Calculated properties

| Crystal | Symmetry | Functional | Remark | ΔEf [eV per atom] |
|---|---|---|---|---|
| AgKN2S6 | R3m | DFT (PBEsol) | - | 0.3 |
| GaHfTiZn | I-4m2 | PET-OMAD-S (machine-learned potential) | - | -0.4 |
| InPS2Se2 | P1 | PET-OMAD-S (machine-learned potential) | - | -0.3 |
| Au3Si | Pmm2 | DFT (PBEsol) | - | 0.1 |
| AgS4Sn2Y | P2/m | r2SCAN meta-GGA | - | -0.9 |
| AgRbS2Zn | C2/c | r²SCAN+D3(BJ)-ATM | doubtful: it includes the strain energy of another functional's geometry | -0.9 |
| ordered Sr0.5Ca0.5B2C2 | I422 | PBEsol+D3 | - | -0.3 |
| ordered BaSe0.8Te0.2 | Immm | rev-vdW-DF2 | - | -2.1 |
| NaAg3ZrSe4 | P-43m | PET-OMAD-S (machine-learned potential) | - | -0.7 |
| Ba2CdH6 | Fm-3m | PET-OMAD-S (machine-learned potential) | - | -0.4 |
| Zn2SCl2 | P-3m1 | SevenNet-0+D3(BJ) (machine-learned potential) | - | -1.0 |
| AgF6Rb2Rh | Fm-3m | OFR2 | - | -2.0 |